DFT results

We ran PBE on a (11-20)-oriented surface of TiSiC2 (P3m1) (film thickness 9.7 Å) and found that its VBM depth below vacuum is 4.24 eV. We ran r²SCAN+D3(BJ) on a neutral Se vacancy (site 3 of 5) in ordered Sb2Se1.25S1.75 (Pm) (40 atoms per supercell) and found that its average outward movement of the atoms coordinating the defect site is -0.216 Å and its maximum atomic displacement in the host lattice is 0.781 Å. When a (010) film of IrPt (about 8 Å thick, with Co for the outermost Ir) is calculated with PBE, the work function φ is 4.97 eV. We ran PBEsol on PtNiGe2 (Pmn21) and found that its formation enthalpy is -0.42 eV atom⁻¹.